| formula | symmetry | case | functional | remark | result |
|---|---|---|---|---|---|
| In4AlP5 | I-4m2 | (100) surface, 4.1 Å film | PBEsol | - | surface energy γ 0.61 J/m2 |
| Pt2SSe3 | - | neutral Se vacancy (site 2 of 6) in a sheet, 36-atom cell | HSEsol | - | calculated widest band gap in the vicinity of the Fermi level 0.890 eV; calculated electronic gap between occupied and empty levels 0.890 eV |
| Y$_{2}$Sc$_{6}$O | Fm$\bar{3}$m | substitutional N impurity at the O site, 1 in 4 | HSE06 | doubtful: it includes the strain energy of another functional's geometry | substitution energy E$_{sub}$ 2.22 eV |
| BaMgBiH | P3m1 | (11$\bar{2}$0) surface, 7.2 Å film | HSE06 | - | ionization potential (IP) 4.48 eV |